Simulation summary

When amorphous (Zr0.65Hf0.35)O2 is calculated with r2SCAN+rVV10 (remark: a learned potential made the glass), the density ρ is 6.902 g/cc, the Young's modulus is 139.777 GPa, the average cation coordination number is 6.512, the average bond distance is 2.121 Å and the formation energy relative to the pure elements is -3.680 eV per atom.

When amorphous tantalum hafnium lanthanum oxide (Hf/(Ta+Hf+La) = 0.19, La/(Ta+Hf+La) = 0.06) is calculated with r2SCAN+rVV10 (remark: a learned potential made the glass), the density ρ is 7.706 g/cc, the Young's modulus is 86.562 GPa, the average cation coordination number is 5.775, the average bond distance is 2.028 Å and the formation energy relative to the pure elements is -3.186 eV per atom.

When amorphous silicon yttrium calcium oxide (Y/(Si+Y+Ca) = 0.36, Ca/(Si+Y+Ca) = 0.09) is calculated with r2SCAN+rVV10 (remark: a learned potential made the glass), the density ρ is 3.55 g/cc.

When amorphous hafnium silicon oxide (Hf0.58Si0.42O2) is calculated with r2SCAN+rVV10 (remark: a learned potential made the glass), the density ρ is 6.28 g/cc.